Formula & Symmetry & Method & Electron mean free path λ at 300 K (r2SCAN) [nm] \\
\hline
intermetallic Ti3W2NiCu3 & I4mm, No. 107 & phonons alone in r2SCAN, at 300 K & 7.5 \\
intermetallic TaAu2 & I4/mmm, No. 139 & phonons alone in r2SCAN, at 300 K & 9.0 \\
intermetallic ScAu2 & I4/mmm, No. 139 & phonons alone in r2SCAN, at 300 K & 16.7 \\
praseodymium ruthenium silicide (PrRu2Si2) & I4/mmm, No. 139 & phonons alone in r2SCAN, at 300 K & 10.4 \\